{"formula": "Cu3Ti5", "sg": "No. 123", "xc": "r²SCAN+rVV10", "energy of formation [eV/atom]": -0.10}
{"formula": "GeSiSe3", "sg": "No. 12", "xc": "hybrid DFT (HSE06)", "energy of formation [eV/atom]": -0.34}
{"formula": "SnZnLi2O4", "sg": "No. 10", "xc": "hybrid DFT (HSE06)", "energy of formation [eV/atom]": -1.77}
{"formula": "Ga2Sr3O6", "sg": "No. 167", "xc": "DFT (r2SCAN)", "energy of formation [eV/atom]": -2.64}
{"formula": "TaLiTeO6", "sg": "No. 146", "xc": "DFT (r2SCAN)", "energy of formation [eV/atom]": -2.08}
{"formula": "Sn4Ca7KSe16", "sg": "No. 12", "xc": "HSEsol", "energy of formation [eV/atom]": -1.28}
{"formula": "SnAlAgSe4", "sg": "No. 82", "xc": "r²SCAN+rVV10", "energy of formation [eV/atom]": -0.58}
{"formula": "NbHTe2", "sg": "No. 194", "xc": "r²SCAN+rVV10", "energy of formation [eV/atom]": -0.55}
{"formula": "Rh4Ni5", "sg": "No. 139", "xc": "DFT (r2SCAN)", "energy of formation [eV/atom]": 0.03}
{"formula": "ZnCu2SiTe4", "sg": "No. 121", "xc": "HSE06+D3", "energy of formation [eV/atom]": -0.23}
{"formula": "ZrSiTe4", "sg": "No. 36", "xc": "vdW-DF3-opt2", "energy of formation [eV/atom]": -0.49}
{"formula": "Hf6Sr24O35Te", "sg": "No. 1", "xc": "DFT (r2SCAN)", "energy of formation [eV/atom]": -3.13}